formula; symmetry; functional; E_form [eV per atom]
rubidium copper zirconium sulfide RbCuZrS3; Cmcm; r2SCAN0; -1.58